Simulation summary

Formula  Space group  Theory  Remark  Result
BaSrRuCdO6  Cm  PBEsol+SOC  -  density of states within about 0.4 eV of the Fermi level 0.403 states/eV per atom; largest spin moment on one atom 1.227 μB; largest orbital moment on one atom, in size 0.091 μB
Cu5Ag3  Cmmm  HSE06  -  density of states within about 0.4 eV of the Fermi level 0.239 states/eV per atom; highest zone-centre vibration of the computed cell 198.7 cm⁻¹
Si4GeC3  Cm  PBEsol  -  density of states within about 0.4 eV of the Fermi level 0.180 states/eV per atom; highest zone-centre vibration of the computed cell 882.6 cm⁻¹; energy of mixing from SiGe and SiC in the C2/m structure 99.86 meV/atom
MoTa4  P-1  PBEsol  -  density of states within about 0.4 eV of the Fermi level 1.015 states/eV per atom
Co4Mn  I4/m  PBEsol  doubtful  density of states within about 0.4 eV of the Fermi level 1.415 states/eV per atom; spin polarisation near the Fermi level -25.96 %; shear modulus (Hill average) 140.0 GPa; Young's modulus (Hill average) 341.4 GPa; elastic constant C11 357.2 GPa; elastic constant C12 103.7 GPa
Rh2OsNb  C2/m  HSE06  -  density of states within about 0.4 eV of the Fermi level 0.496 states/eV per atom
Co2HfSi2  Fmmm  r2SCAN  -  density of states within about 0.4 eV of the Fermi level 0.476 states/eV per atom
α-Ta2C  P-3m1  HSE06  -  density of states within about 0.4 eV of the Fermi level 0.207 states/eV per atom
MnRhSb  F-43m  mBEEF  -  density of states within about 0.4 eV of the Fermi level 0.641 states/eV per atom; spin polarisation near the Fermi level -1.11 %; largest spin moment on one atom 4.021 μB
Ni2MgP2  Fmmm  OFR2  -  density of states within about 0.4 eV of the Fermi level 0.425 states/eV per atom
GaSrSi  P-6m2  PBEsol  -  density of states within about 0.4 eV of the Fermi level 0.363 states/eV per atom
AlB2  P6/mmm  r2SCAN  -  density of states within about 0.4 eV of the Fermi level 0.116 states/eV per atom; Drude plasma energy (mean over directions) 9.226 eV; Drude plasma energy (in the basal plane) 8.487 eV; Drude plasma energy (along c) 10.55 eV; resistivity times mean free path, ρλ (mean over directions) 9.078 10⁻¹⁶ Ω m²; resistivity times mean free path, ρλ (in the basal plane) 10.99 10⁻¹⁶ Ω m²
half-Heusler CuMgSb  -  LDA  -  density of states within about 0.4 eV of the Fermi level 0.128 states/eV per atom
NbTaSnS4O2  Cm  LDA  -  density of states within about 0.4 eV of the Fermi level 0.259 states/eV per atom
Y6SbAs3Se2  C2  PBEsol  -  density of states within about 0.4 eV of the Fermi level 0.289 states/eV per atom
ZrTe3  P21/m  rVV10  -  density of states within about 0.4 eV of the Fermi level 0.354 states/eV per atom